Calculated properties

the reaction MoH(Cp)* → MoH* + (Cp)* on Mo(110) by rev-vdW-DF2 -> Mo-C separation at the saddle point for the dissociating bond 3.42 Å, rigid-slab imaginary frequency at the first-order saddle point, given as a positive number 112 cm⁻¹, q_ads(TS), net Bader charge -1.28 e, ΔE_ZPE‡ for the forward reaction 0.00 eV